Computed values

Crystal	Space group	Functional	Cohesive energy (E<sub>c</sub>) [eV atom⁻¹]	experimental value
B2 ZrCo	-	r2SCAN	5.51	-
Ba<sub>3</sub>ThSe<sub>7</sub>	No. 44	r2SCAN	4.62	-
chalcopyrite CdSnAs<sub>2</sub>	-	r²SCAN+rVV10	2.91	-
YAG (Y<sub>3</sub>Al<sub>5</sub>O<sub>12</sub>)	No. 230	r²SCAN+rVV10	6.93	-
spinel CdCr2Se4	Fd-3m	r2SCAN	3.44	-
TaNi3	P21/m	r2SCAN	5.82	-
AlB2-type HfB<sub>2</sub>	No. 191	r²SCAN+rVV10	7.53	cohesive energy 7.24 eV per atom (hexagonal, atomization energy from thermochemical data at 298 K)
BiCuOSe	No. 129	r2SCAN	3.61	-
PbCrO<sub>4</sub>	No. 14	r2SCAN	4.71	cohesive energy 4.3516 eV per atom (298 K)
kotoite-type Ni<sub>3</sub>(BO<sub>3</sub>)<sub>2</sub>	-	r2SCAN	5.76	-
Mn2O3	Pbca	r2SCAN	5.06	cohesive energy 4.686 eV per atom (rhombic, 0 K)
KBaB<sub>5</sub>O<sub>9</sub>	No. 14	r2SCAN	6.42	-
MnV2O4	Fd-3m	r2SCAN	5.89	-
CoP3	Im-3	r2SCAN	4.23	-
Mg2Pb	Fm-3m	r²SCAN+rVV10	2.40	-
V<sub>5</sub>Ge<sub>3</sub>	No. 140	r²SCAN+rVV10	5.05	-